First-principles data

MACE-MPA-0 (machine-learned potential) gives chalcopyrite AlCuS2 (No. 122) (uniaxial strain ε = +4.5% along [100]) a strain energy of 6.227 meV/atom and a σ_uniaxial (tensile > 0) of 2.456 GPa.
MACE-MPA-0 (machine-learned potential) predicts that PdTiZr2Si4 (No. 6) (uniaxial ε_[001] = +4.5%, ε⊥ = 0) has a strain energy of 15.00 meV/atom and a σ_uniaxial (tensile > 0) of 6.308 GPa.